Simulation summary

AlGaO$_{2}$Zr$_{12}$ in R$\bar{3}$, ε$_{biax}$ = +0.5% in the (0001) plane
functional: r2SCAN meta-GGA
(0001) out-of-plane strain: -0.354 %

AuNbN2 in R-3m
functional: r2SCAN meta-GGA
ΔH$_{f}$: -0.5 eV atom⁻¹

monoclinic aluminum niobate
functional: LAK
calculated minimum direct energy gap: 4.455 eV

In3Ga4AlAs8 in Pm, -1% biaxial strain in the (010) plane
functional: HSE06 hybrid DFT
calculated bandgap: 0.8 eV

BaF$_{6}$Nb in Fm$\bar{3}$m, lattice fixed to that of SrNbF$_{6}$
functional: DFT (PBEsol)
remark: doubtful: the average over energy may be far from the value at the Fermi level itself, and can even change the other way
DOS near E$_{F}$ (about ±0.2 eV): 1.595 states/eV per atom

K2CdSnBr6 in R3
functional: PET-OMAD-S (machine-learned potential)
modulus of rigidity (Hill average): 7.21 GPa
polycrystalline Young's modulus (Hill): 19.67 GPa
second-order elastic constant C$_{11}$: 37.16 GPa
second-order elastic constant C$_{12}$: 21.94 GPa
second-order elastic constant C$_{13}$: 19.52 GPa
second-order elastic constant C$_{33}$: 25.33 GPa

AlCr$_{3}$Pt$_{12}$ in P4/mmm
functional: OFR2
net spin moment: 0.5 μB per atom

C$_{10}$H$_{10}$Cl$_{6}$IN$_{2}$P in C2/m
functional: HSE06+D3(BJ)
ΔH$_{f}$: -0.2 eV atom⁻¹